First-principles data

We ran WC on a slab cut parallel to the (110) plane of SrTl (roughly 8 Å in thickness, outermost Sr sites occupied by Mg) and found that its work function is 3.73 eV.
When the (001) facet of orthorhombic CuMnPt3 (Cmcm, #63) (3.9 Å thin film) is calculated with r2SCAN+rVV10 (remark: not the ground state), the work function is 5.11 eV.